WC predicts that zinc-blende MgSe [No. 216] (+2.25% (111) biaxial strain, out-of-plane dimension fixed) has a calculated band gap of 2.23 eV. In experiments on unstrained MgSe (zinc blende, F-43m), the band gap is 4.05 eV (300 K).
HSE06 hybrid DFT predicts that MgCd<sub>3</sub>S<sub>2</sub>Te<sub>2</sub> [No. 156] has a calculated band gap of 1.00 eV.
PBEsol+D3 predicts that In<sub>2</sub>SbAsS<sub>6</sub> [No. 31] has a calculated band gap of 1.23 eV.
DD-r2SCANH gives InGa2Al3As6 [P3m1] a calculated band gap of 1.51 eV.
HSE06 hybrid DFT gives HfTiMoPd [No. 99] a calculated band gap of 0.00 eV.
HSE06 hybrid DFT gives ilmenite-type LiNbO<sub>3</sub> a calculated band gap of 5.50 eV. When LiNbO3 (R3c) is measured, the optical gap is 3.8 eV (single crystal, onset of fundamental absorption, approximate).
r2SCAN+D3(BJ) gives Hf<sub>2</sub>Se<sub>4</sub>Br<sub>3</sub>Cl [No. 1] a calculated band gap of 1.74 eV.
HISS predicts that LaAuZn<sub>2</sub>Ge [No. 107] has a calculated band gap of 0.00 eV.
HISS predicts that CaTaVO6 [Cm] has a calculated band gap of 4.97 eV.
HSE06 hybrid DFT predicts that Mg<sub>2</sub>HfTiO<sub>6</sub> [No. 146] has a calculated band gap of 5.43 eV.
HISS gives Cd<sub>2</sub>SeTe [No. 122] a calculated band gap of 1.85 eV.
DFT (PBEsol) predicts that ilmenite NiTiO<sub>3</sub> (remark: not the ground state) has a calculated band gap of 0.80 eV.
HSEsol predicts that Mg<sub>4</sub>ZnCd<sub>3</sub>In<sub>4</sub> [No. 215] has a calculated band gap of 0.00 eV.
r2SCAN meta-GGA predicts that NbNiPt<sub>2</sub> [No. 59] has a calculated band gap of 0.00 eV.
HSE06 hybrid DFT gives CdHgZn<sub>2</sub>S<sub>4</sub> [No. 160] (uniaxial [11-20] strain of -3%) a calculated band gap of 1.56 eV.
optPBE-vdW predicts that Pd<sub>3</sub>Sn [No. 166] has a calculated band gap of 0.00 eV.